When a neutral Si atom on Ge's site in clean Ge(001)-2×1, strained by −3.0% in its plane (1.20 nm² cell) is calculated with RPBE//r²SCAN+rVV10 (remark: r2SCAN+rVV10 missed its lab check), the segregation energy from the ninth to the sixth atomic layer, negative if favourable is -0.01 eV.
When a neutral P atom on Ge's site in adsorbate-free Ge(001)-(2×1) (1.28 nm² cell) is calculated with r²SCAN+rVV10 (remark: this method missed its lab check), the segregation energy from the ninth to the sixth atomic layer, negative if favourable is -0.18 eV.
When a neutral Sn atom on Si's site in −3.0% biaxially strained Si(001)-2×1 with H termination (2.22 nm² cell) is calculated with HSE06-D3(BJ)//r²SCAN+rVV10 (remark: r2SCAN+rVV10 missed its lab check), the segregation energy from the ninth atomic layer to the sixth atomic layer (negative if favourable) is 0.00 eV.
We ran HSE06-D3(BJ)//r²SCAN+rVV10 on a neutral Sb atom on Si's site in bare Si(001)-(2×1) surface, biaxial strain −1.5% (2.29 nm² cell) (remark: r2SCAN+rVV10 missed its lab check; its electronic state is in doubt; may include the trapping of the dopant's carrier) and found that its segregation energy from the ninth to the sixth atomic layer, negative if favourable is -0.14 eV.
When a neutral C atom on Si's site in clean Si(001)-2×1, calculated in a cell of four dimers (1.18 nm² cell) is calculated with RPBE//r²SCAN+rVV10 (remark: r2SCAN+rVV10 missed its lab check), the segregation energy from the ninth atomic layer to the sixth atomic layer (negative if favourable) is -0.05 eV.
When a neutral As atom on Si's site in hydrogen-passivated silicon (001) surface with 2×1 periodicity (2.36 nm² cell) is calculated with HSE06-D3(BJ)//r²SCAN+rVV10 (remark: r2SCAN+rVV10 missed its lab check; its electronic state is in doubt), the segregation energy from the ninth to the sixth atomic layer, negative if favourable is 0.01 eV and the segregation energy from the ninth atomic layer to the top atomic layer, with that site's H gone to the gas as ½ H2 (negative if favourable) is -0.95 eV.
We ran HSE06-D3(BJ)//r²SCAN+rVV10 on a neutral As atom on Ge's site in bare Ge(001)-(2×1) surface, biaxial strain −3.0% (1.20 nm² cell) (remark: r2SCAN+rVV10 missed its lab check) and found that its segregation energy from the ninth to the sixth atomic layer, negative if favourable is -0.19 eV.